{"formula": "Ge2O3H2", "sg": "R-3", "xc": "HSE06+D3", "remark": "doubtful: two programs disagree under rev-vdW-DF2", "lattice constant a [Å]": 9.180}
{"formula": "Ti2VSi3", "sg": "Amm2", "case": "-0.5% biaxial strain in the (010) plane", "xc": "DFT (r2SCAN)", "lattice constant a [Å]": 3.547, "b-axis length [Å]": 3.760, "unit-cell parameter c [Å]": 12.42, "mass density [g/cm³]": 4.628, "average nearest-neighbor distance [Å]": 2.590, "minimum distance from V to its nearest neighbors [Å]": 2.594}